Q: What does DFT (r2SCAN) give for Cu2ZnGa (space group Fm-3m)?
A: The number of electrons in occupied 3d states per Cu atom is 9.8, the Cu 3d-band center vs. EF (occupied states) is -3.89 eV, the number of electrons in occupied 3d states per Zn atom is 10, the Zn 3d-band center vs. EF (occupied states) is -8.16 eV, the number of electrons in occupied 4s states per Ga atom is 1.4 and the Ga 4s-band center vs. EF (occupied states) is -7.61 eV.

Q: What does r²SCAN+rVV10 give for VRbCsSe₃ (space group C2/m, no. 12)?
A: The number of electrons in occupied 5p states per Cs atom is 6.0, the Cs 5p-band center vs. VBM (occupied states) is -8.57 eV, the number of electrons in occupied 4p states per Rb atom is 6.0, the Rb 4p-band center vs. VBM (occupied states) is -11.08 eV, the number of electrons in occupied 3d states per V atom is 3.8 and the V 3d-band center vs. VBM (occupied states) is -2.19 eV.

Task: estimate the r²SCAN+rVV10 result for rock salt barium polonide.
Answer: number of electrons in occupied 5p states per Ba atom 6.0, Ba 5p-band center vs. VBM (occupied states) -12.90 eV, number of electrons in occupied 6p states per Po atom 5.4 and Po 6p-band center vs. VBM (occupied states) -1.04 eV

Task: estimate the DFT (r2SCAN) result for Au₄Rb₁₀O₃ (space group I4/mmm, no. 139).
Answer: number of electrons in occupied 4p states per Rb atom 6.0, Rb 4p-band center vs. VBM (occupied states) -11.71 eV, number of electrons in occupied 5d states per Au atom 10, Au 5d-band center vs. VBM (occupied states) -3.54 eV, number of electrons in occupied 2p states per O atom 5.4 and O 2p-band center vs. VBM (occupied states) -0.53 eV

Task: estimate the DFT (r2SCAN) result for Ir₃Co₃Ti₂ (space group Pmmm, no. 47).
Answer: number of electrons in occupied 3d states per Ti atom 2.9, Ti 3d-band center vs. EF (occupied states) -2.59 eV, number of electrons in occupied 3d states per Co atom 7.7, Co 3d-band center vs. EF (occupied states) -2.38 eV, number of electrons in occupied 5d states per Ir atom 8.0 and Ir 5d-band center vs. EF (occupied states) -3.42 eV

Task: estimate the DFT (r2SCAN) result for Ti4MoPd (space group P4/mmm).
Answer: number of electrons in occupied 3d states per Ti atom 2.9, Ti 3d-band center vs. EF (occupied states) -1.26 eV, number of electrons in occupied 4d states per Mo atom 5.5, Mo 4d-band center vs. EF (occupied states) -1.84 eV, number of electrons in occupied 4d states per Pd atom 9.2 and Pd 4d-band center vs. EF (occupied states) -4.01 eV

Task: estimate the DFT (r2SCAN) result for Cr₂Ti₄C₃P₃ (space group C2/c, no. 15).
Answer: number of electrons in occupied 3d states per Ti atom 2.9, Ti 3d-band center vs. EF (occupied states) -3.07 eV, number of electrons in occupied 3d states per Cr atom 5.0, Cr 3d-band center vs. EF (occupied states) -2.86 eV, number of electrons in occupied 2p states per C atom 3.4 and C 2p-band center vs. EF (occupied states) -3.83 eV

Task: estimate the DFT (r2SCAN) result for Zn₂PtMgLa (space group Imm2, no. 44).
Answer: number of electrons in occupied 5d states per La atom 2.5, La 5d-band center vs. EF (occupied states) -2.45 eV, number of electrons in occupied 4f states per La atom 0.2, La 4f-band center vs. EF (occupied states) -1.91 eV, number of electrons in occupied 5d states per Pt atom 9.2 and Pt 5d-band center vs. EF (occupied states) -3.44 eV